First-principles data

| Formula | Space group | System | Theory | Result |
|---|---|---|---|---|
| silver cadmium gallium telluride (AgCd2GaTe4) | I-42m | (101) surface, terminated by a half layer of Ag, with Te beneath | r2SCAN+rVV10 | vertical relaxation of surface silver (negative towards the centre of the slab) -1.18 Å |
| manganese iron germanide (Mn2FeGe3) | Cmmm | (110) surface, terminated by a half layer of MnGe, with Ge beneath | r2SCAN | vertical relaxation of surface manganese (negative towards the centre of the slab) 0.10 Å; vertical relaxation of surface germanium (negative towards the centre of the slab) -0.01 Å |